orthorhombic Ge2 Pt1 (Pnnm) by PBEsol+SOC → square root of the mean-square Fermi velocity 0.57 ×10⁶ m/s, Allen–Dynes logarithmically averaged phonon energy 13 meV, Allen–Dynes root-mean-square phonon frequency ω_2 17 meV, λ⟨ω²⟩ 110 meV², phonon energy at 50% of the integrated e-ph coupling strength λ 13 meV, phonon cutoff energy 31 meV